First-principles data

## Sr₂LaMg₉ [R3̄m, No. 166]
r²SCAN results
electronic DOS at the Fermi energy: 0.67 per eV per atom

## BaHgBr₄ [I4₁/a, No. 88]
r²SCAN+rVV10 results
calculated smallest direct gap: 2.76 eV
calculated Eg (with SOC): 2.63 eV

## MgV₂O₆ [Amm2, No. 38]
r²SCAN + spin-orbit coupling results
spin-orbit-induced spin splitting in the valence band: 0.00 meV
spin splitting of the conduction band: 0.00 meV

## TaTe5 [Cmcm]
r²SCAN+rVV10 results
shear modulus of elasticity: 12.0 GPa
Young's modulus E: 30.6 GPa
Poisson's ratio: 0.27
ρ: 7.19 g/cc
bulk modulus B: 19.1 GPa
elastic anisotropy index Aᵁ: 6.3

## CaScAu₂Si₂ [P6̄m2, No. 187]
r²SCAN results
number of electrons in occupied 3d states per Sc atom: 2.0
centre of gravity of the occupied Sc 3d states with respect to the Fermi energy: -2.72 eV
number of electrons in occupied 5d states per Au atom: 9.6
centre of gravity of the occupied Au 5d states with respect to the Fermi energy: -5.66 eV
number of electrons in occupied 3p states per Si atom: 3.3
centre of gravity of the occupied Si 3p states with respect to the Fermi energy: -3.67 eV

## Na4Sc3NpSe8 [R-3m]
r²SCAN results
Np-site μ_spin magnitude (incl. SOC): 3.51 μB

## LaIrSn₂ [Immm, No. 71]
r²SCAN results
number of electrons in occupied 5s states per Sn atom: 1.4
centre of gravity of the occupied Sn 5s states with respect to the Fermi energy: -7.56 eV
number of electrons in occupied 5p states per Sn atom: 2.6
centre of gravity of the occupied Sn 5p states with respect to the Fermi energy: -2.84 eV

## Tm₅NiPb₃ [P6₃/mcm, No. 193]
r²SCAN results
Tm 5d partial density of states at the Fermi level per eV per Tm atom: 0.91
Ni 3d partial density of states at the Fermi level per eV per Ni atom: 0.38
Pb 6s partial density of states at the Fermi level per eV per Pb atom: 0.019
Pb 6p partial density of states at the Fermi level per eV per Pb atom: 0.20

## Ba2FeSnO6 [P4/mmm]
r²SCAN+U results
E_f: -2.34 eV/atom

## Cs₂WI₂Cl₄ [I4/mmm, No. 139]
r²SCAN+U+rVV10 results
mean Cs Bader volume: 37.9 Å^3
mean W Bader volume: 14.1 Å^3
mean I Bader volume: 45.9 Å^3
mean Cl Bader volume: 31.6 Å^3

## C₁₆H₁₉BrN₂O [P1̄, No. 2]
HSE06 results
calculated band gap Eg: 4.22 eV

## Sc₃MnRh₄ [P4/mmm, No. 123]
r²SCAN results
real part of the dielectric function at 633 nm: -5.2
ε2 at 633 nm: 13